{"formula": "Hg2Cd2SeTe3", "sg": "Cm", "xc": "PBEsol", "remark": "doubtful: it includes the strain energy of another functional's geometry", "energy of mixing from Cd4SeTe3 and Hg4SeTe3 in the Cm structure [meV/atom]": 2.498}